Calculated properties

ordered Mg0.75Zn0.25Se0.25Te0.75 in No. 156 by GGA-PBEsol => electron effective mass 0.14 m_0
CdMg2S2Se in No. 160 by GGA-PBEsol => electron effective mass 0.18 m_0
ordered Hf0.8Zr0.2S1.8Se0.2 in No. 156 by r2SCAN+D3(BJ) => electron effective mass 0.76 m_0
ordered CdAl1.5Ga0.5Se4 in No. 5 by mBEEF => electron effective mass 0.22 m_0
InAlSb2 in R3m, -2% biaxial strain in the (0001) plane by r²SCAN => electron effective mass 0.18 m_0
Al2GeSe in No. 122, under biaxial strain of -0.8% in the (001) plane by r2SCAN+D3(BJ) => electron effective mass 0.33 m_0
ZnS in P3m1, -2% biaxial strain in the (10-10) plane by GGA-PBEsol => electron effective mass 0.17 m_0 [lab value: unstrained ZnS (phase not stated): electron mass 0.28 m_e (300 K)]
GaScO3 in No. 160 by rev-vdW-DF2 => electron effective mass 0.27 m_0
MgZn2HgS4 in I-4 by r²SCAN => electron effective mass 0.20 m_0
Zn4P6N12S in I-43m, -4.5% uniaxial strain along [111], other dimensions held by GGA-PBEsol (remark: doubtful: the result may have an error that comes from the set-up or the analysis) => electron effective mass 1.12 m_0
Nb2MoO8 in No. 35, fixed V2MoO8 cell by r²SCAN => electron effective mass 0.91 m_0
ordered MgSnTe0.75S0.25Se in No. 1 by r²SCAN (remark: doubtful) => electron effective mass 0.32 m_0